Simulation summary

Q: What does mBJ give for ScAgO2 in P63/mmc?
A: The hole mass (harmonic mean over directions) is 1.601 m_e.

Q: What does r2SCAN give for FeInF6 in R-3m, rhombohedral (remark: not the ground state)?
A: The net magnetic moment is 0.62 μB/atom.